Formula, Space group, Method, Directionally averaged hole effective mass (harmonic mean) [m₀]
ordered Sn0.2Si0.8C, R3m, LAK, 0.625